Calculated properties

Task: estimate the HSE06@PBE result for the (010) surface plane of SnSiO4 (space group Cmmm) (thickness t = 9.8 Å).
Answer: ionization potential 8.3 eV

Task: estimate the RPBE+D3 result for a two-dimensional (2D) nanosheet of MgCdCl2Br2 (space group Cm) (3-layer) (remark: doubtful).
Answer: ionization potential 7.1 eV

Q: What does BLYP give for the (001) surface plane of Sc2GaN3 (space group I4/mmm) (thickness t = 19.7 Å)?
A: The ionization potential is 3.2 eV.

Q: What does r2SCAN give for the (100) surface plane of CsCNS (space group Pnma) (thickness t = 15.9 Å)?
A: The ionization potential is 5.8 eV.

Q: What does PBE+D3(BJ) give for a two-dimensional (2D) nanosheet of In2SeS (space group P6_3mc) (1L) (remark: doubtful)?
A: The ionization potential is 6.3 eV.

Q: What does r2SCAN give for the (10-10) surface plane of Na2ThF6 (space group P-62m) (thickness t = 15.6 Å)?
A: The ionization potential is 8.3 eV.

Q: What does LDA give for a two-dimensional (2D) nanosheet of SnPb3O4 (space group I4mm) (1L) (remark: doubtful)?
A: The ionization potential is 4.3 eV.

Q: What does LDA give for the (100) surface plane of In2AlP3 (space group I-4m2) (thickness t = 4.1 Å)?
A: The ionization potential is 5.7 eV.

Task: estimate the LDA result for a two-dimensional (2D) nanosheet of BiMoN3 (space group P4mm) (1L) (remark: doubtful).
Answer: ionization potential 8.5 eV

Task: estimate the HSE03 result for a two-dimensional (2D) nanosheet of 1T-tin diselenide (space group P-3m1) (2-layer).
Answer: ionization potential 6.3 eV

Q: What does PBE give for the (11-20) surface plane of PbSnO2 (space group R3m) (thickness t = 7.6 Å)?
A: The ionization potential is 4.6 eV.

Task: estimate the PBE+D3(BJ) result for a (11-20) slab of GaAl2Sb3 (~9 Å slab cut parallel to {110} of the cubic parent structure, with P occupying the outermost Sb sites).
Answer: ionization potential 4.9 eV

Task: estimate the HSE06@PBE result for the (001) surface plane of Ge7Si (space group C2/m) (8.0 Å film with H-terminated surfaces).
Answer: ionization potential 4.8 eV

Task: estimate the r2SCAN result for the (100) surface plane of SnGeSi (space group Imm2) (6.2 Å film with H-terminated surfaces).
Answer: ionization potential 4.8 eV

Task: estimate the PW91 result for the (010) surface plane of Ga2AlAs3 (space group Imm2) (thickness t = 18.3 Å).
Answer: ionization potential 5.0 eV

Task: estimate the RPBE result for the (001) surface of SnF2 (space group P41212) (6.4 Å film).
Answer: ionization potential 5.5 eV